DFT results

[ωB97M-V//r²SCAN+rVV10] α-cristobalite SiO2(101) with 4.9 single silanols per nm², reaction O-GaMe2* + O3 → O-GaMe(OOOMe)* (oxidant's insertion; following O-H* + GaMe3 → O-GaMe2* + CH4; the grafted Ga is bonded to one O and one OH of the surface), 1.63 nm² cell (remark: not checked against measurements; a higher saddle may lie on the way; a lower path may exist; one determinant describes ozone poorly; the saddle covers only a later part of the step; the saddle may be that of another motion): activation barrier relative to the start of the reaction pathway = 0.03 eV, saddle-point energy relative to the separated reactants = -0.42 eV